the gas-phase dissociative ionization e⁻ + CoCp(CO)(thf) → CoCp(thf) + CO⁺ + 2 e⁻ (thf: tetrahydrofuran) was studied in PBE0-D3(BJ)//ωB97X-D3(BJ) (remark: not checked against measurements; the double hybrid and the other functionals disagree; a ground state's spin is unsure), where its 0 K thermochemical threshold energy equals 15.47 eV.
An O atom (in C4H13N2O3Si; bonded to 2 O) of the adsorbed product of the step O-SiH(NMe2)2* + O3 → O-SiH(NMe2)(NMeCH2-OOOH)* (earlier: SiH(NMe2)3 binds at O-H and loses NMe2 as HNMe2) on α-cristobalite SiO₂ (101) with silanol number α_OH = 4.9 nm⁻² (single silanols) (θ = 0.61 nm⁻²) was studied in r²SCAN ΔSCF on r²SCAN+rVV10 geometries (remark: not checked against measurements; the product may have lower forms; less sure, as electrons probably drifted into a level that the hole pulls down), where its core-level shift of O 1s with respect to the O bonded to 2 O in gaseous O₃ equals -6.81 eV and its final-state shift ΔE_f of the O 1s level relative to O bonded to 2 O in gaseous O₃ equals -2.28 eV.